an unsupported 5-cation-layer Hf0.5Zr0.5O2 (-111) slab cleaved from the monoclinic P21/c phase (layered Hf/Zr ordering, 2 adsorbed H2O per face, 44 Å² surface cell) was studied in r2SCAN+rVV10 (remark: not checked against measurements), where its energy relative to the bulk monoclinic (P21/c) phase and free H2O at 0 K equals 92.3 meV per cation.

Within r2SCAN on r2SCAN+rVV10 geometries, an unsupported 8-cation-layer HfO2 (110) slab cleaved from the monoclinic P21/c phase (H2O coverage of 4 per 38 Å² on each side) (remark: not checked against measurements) is found to have an energy relative to the bulk monoclinic (P21/c) phase and free H2O at 0 K of -190.5 meV per cation.

a free-standing (100) slab of antipolar orthorhombic (Pbca) ZrO2 with 6 cation layers (hkl in the 10.1 × 5.3 × 5.1 Å cell setting, 4 H2O/27 Å² adsorbed on each face) was studied in HSE06 on r2SCAN+rVV10 geometries (remark: not checked against measurements), where its energy relative to the bulk monoclinic (P21/c) phase and free H2O at 0 K equals -124.1 meV per cation and its energy of the crystal that it was cut from relative to the bulk monoclinic (P21/c) phase equals 55.1 meV per cation.